Calculated properties

Ge dangling bond bonded to two Si atoms and one Ge atom near the interface between SiO2 and fully relaxed Si0.5Ge0.5(001), 0.6 Å into the Si0.5Ge0.5 from interface 2 by TASK (remark: one site in one model; the same calculation in HSE06 failed its lab check on Si and SiC) → thermodynamic charge transition level ε(0/-1) referenced to the Si0.5Ge0.5 valence band maximum 0.35 eV